Calculated properties

Formula  Symmetry  Case  Functional  Result
tetragonal Sc3CuO  P4/mbm  -  MACE-MPA-0 (machine-learned potential)  elastic constant C44 67.88 GPa; Poisson's ratio (Hill average) 0.253; longitudinal speed of sound in a polycrystal 6.356 km/s; transverse speed of sound in a polycrystal 3.656 km/s; elastic Debye temperature 477.7 K
KNi2S2  I4/mmm  -  SevenNet-l3i5 (machine-learned potential)  elastic constant C44 3.35 GPa; Poisson's ratio (Hill average) 0.333; longitudinal speed of sound in a polycrystal 2.666 km/s; transverse speed of sound in a polycrystal 1.335 km/s; elastic Debye temperature 168.7 K
tetragonal Cs2CdGeO4  I-4  -  MACE-MPA-0 (machine-learned potential)  elastic constant C44 16.12 GPa; Poisson's ratio (Hill average) 0.353; longitudinal speed of sound in a polycrystal 3.475 km/s; transverse speed of sound in a polycrystal 1.657 km/s; elastic Debye temperature 202.5 K
rhombohedral Mg3In2O6  R3m  -  SevenNet-l3i5 (machine-learned potential)  elastic constant C44 48.21 GPa; Poisson's ratio (Hill average) 0.325; longitudinal speed of sound in a polycrystal 6.217 km/s; transverse speed of sound in a polycrystal 3.167 km/s; elastic Debye temperature 447.2 K
cubic LiRuNiGa  F-43m  -  LDA  elastic constant C44 95.90 GPa; Poisson's ratio (Hill average) 0.326; longitudinal speed of sound in a polycrystal 5.613 km/s; transverse speed of sound in a polycrystal 2.854 km/s; elastic Debye temperature 420.7 K
tetragonal Ti2ReIr2CoAl2  P-4m2  -  MACE-MPA-0 (machine-learned potential)  elastic constant C44 121.5 GPa; Poisson's ratio (Hill average) 0.307; longitudinal speed of sound in a polycrystal 5.801 km/s; transverse speed of sound in a polycrystal 3.062 km/s; elastic Debye temperature 422.3 K
cubic LiVRhTl  F-43m  -  r2SCAN  elastic constant C44 43.81 GPa; Poisson's ratio (Hill average) 0.386; longitudinal speed of sound in a polycrystal 4.284 km/s; transverse speed of sound in a polycrystal 1.844 km/s; elastic Debye temperature 250.3 K
Ba2CoLiN  P4/mmm  on the lattice of Ba2CoAgN  PET-OMat-S (machine-learned potential)  elastic constant C44 16.02 GPa; Poisson's ratio (Hill average) 0.335; longitudinal speed of sound in a polycrystal 3.889 km/s; transverse speed of sound in a polycrystal 1.936 km/s; elastic Debye temperature 222.8 K
Al4B2As5Sb  P3m1  on the lattice of Ga4B2As5Sb  PBEsol  elastic constant C44 33.30 GPa; Poisson's ratio (Hill average) 0.281; longitudinal speed of sound in a polycrystal 5.685 km/s; transverse speed of sound in a polycrystal 3.137 km/s; elastic Debye temperature 380.4 K
Cs2MoI6  P-3m1  -  SevenNet-0 (machine-learned potential)  elastic constant C44 1.14 GPa; Poisson's ratio (Hill average) 0.347; longitudinal speed of sound in a polycrystal 1.532 km/s; transverse speed of sound in a polycrystal 0.741 km/s; elastic Debye temperature 68.12 K
V7Rh  I4/mmm  -  MACE-MPA-0 (machine-learned potential)  elastic constant C44 49.35 GPa; Poisson's ratio (Hill average) 0.370; longitudinal speed of sound in a polycrystal 6.336 km/s; transverse speed of sound in a polycrystal 2.877 km/s; elastic Debye temperature 406.2 K
PtNi7  P-6m2  -  EAM (force field)  elastic constant C44 58.99 GPa; Poisson's ratio (Hill average) 0.327; longitudinal speed of sound in a polycrystal 5.005 km/s; transverse speed of sound in a polycrystal 2.536 km/s; elastic Debye temperature 379.2 K
hexagonal TaNi5  P-62m  -  EAM (force field)  elastic constant C44 67.26 GPa; Poisson's ratio (Hill average) 0.321; longitudinal speed of sound in a polycrystal 5.084 km/s; transverse speed of sound in a polycrystal 2.608 km/s; elastic Debye temperature 384.0 K
Sr4Sn3O10  I4/mmm  -  MACE-MPA-0 (machine-learned potential)  elastic constant C44 67.35 GPa; Poisson's ratio (Hill average) 0.259; longitudinal speed of sound in a polycrystal 6.258 km/s; transverse speed of sound in a polycrystal 3.571 km/s; elastic Debye temperature 485.0 K
SrIr4P3  P4/mmm  -  PET-OMat-S (machine-learned potential)  elastic constant C44 12.85 GPa; Poisson's ratio (Hill average) 0.344
tetragonal MgAs2O6  P-42_1m  -  r2SCAN  elastic constant C44 93.79 GPa; Poisson's ratio (Hill average) 0.274